DFT results

Within HSE06, a neutral Al vacancy in Mg5PdAl (space group P4/mmm) (56-atom cell, from the pure elements) (remark: doubtful: it includes the strain energy of another functional's geometry) is found to have a defect formation energy of 0.84 eV.
Within HSE06, the neutral point defect V_Sn in AgInSn (space group P2/m) (24 atoms per supercell, pure elements as reference) (remark: doubtful: it includes the strain energy of another functional's geometry) is found to have a defect formation energy of 0.53 eV.
Within r2SCAN+SOC, the neutral point defect Va_C (next to 1 Nb, 3 Ta and 2 V) in VTa2NbC4 (space group I-4m2) (32 atoms per supercell, pure elements as reference) is found to have a defect formation energy of 0.32 eV.
Within PET-MAD-S 1.6 (machine-learned potential), the neutral point defect Pt_Bi in PtBiSb (space group P2_13) (24 atoms per supercell, pure elements as reference) is found to have a defect formation energy of 1.57 eV.
Within r2SCAN, a neutral As vacancy (site 2 of 5) in Ga6Al2P3As5 (space group Pm) (32-atom cell, from the pure elements) is found to have a defect formation energy of 4.01 eV.
The neutral point defect V_S (4-fold site) in In5S8 (space group I-4m2) (26-atom supercell, S-rich conditions) was studied in r2SCAN, where its defect formation energy equals -0.90 eV.
Within r2SCAN, the neutral point defect Va_Ti (site 1 of 2) in Ti4VCrN6 (space group C2/m) (24 atoms per supercell, pure elements as reference) (remark: doubtful: the cells may be in different spin or electronic states, so their differences needn't come from the stated change) is found to have a defect formation energy of 2.89 eV.
Within HSE06, the neutral point defect V_As (site 1 of 2) in CdHg4As2I4 (space group P2_1) (44 atoms per supercell, pure elements as reference) (remark: doubtful: it includes the strain energy of another functional's geometry) is found to have a defect formation energy of 2.18 eV.
Within r2SCAN, the neutral point defect Va_Ti (12-fold site) in Ti5V8 (space group R-3m) (52-atom supercell, Ti-rich conditions) is found to have a defect formation energy of 1.81 eV.
Within HSE06, the neutral point defect Au_Mg in MgAu2O4 (space group C2/c) (28 atoms per supercell, pure elements as reference) is found to have a defect formation energy of 6.62 eV.
The neutral point defect Sn_Se (site 2 of 5) in Pb3Sn3SSe5 (space group P3m1) (36 atoms per supercell, pure elements as reference) was studied in vdW-DF-cx (remark: doubtful: it includes the strain energy of another functional's geometry), where its defect formation energy equals 2.34 eV.
The neutral point defect Ag_i in LiCa2AgCl6 (space group R3) (30 atoms per supercell, pure elements as reference) was studied in r2SCAN (remark: doubtful: the cell isn't fully relaxed), where its defect formation energy equals 2.74 eV.
A neutral Ge-on-Hf antisite in Na2GeHfSe4 (space group P2/m) (32-atom cell, from the pure elements) was studied in PBEsol, where its defect formation energy equals 3.56 eV.
Within HSE06, the neutral point defect V_S (6-fold site) in BaLaAgS3 (space group P2_1/m) (24 atoms per supercell, pure elements as reference) (remark: doubtful: it includes the strain energy of another functional's geometry) is found to have a defect formation energy of 3.59 eV.
A neutral Cu-on-Sn antisite in Ni2CuSn (space group P4/mmm) (32-atom cell, from the pure elements) was studied in LDA (remark: doubtful: it includes the strain energy of another functional's geometry), where its defect formation energy equals 0.99 eV.
Within HSE06, a neutral Au vacancy (8-fold site) in Sc6Au5Ga (space group C2/m) (36-atom cell, from the pure elements) (remark: doubtful: it includes the strain energy of another functional's geometry) is found to have a defect formation energy of 1.80 eV.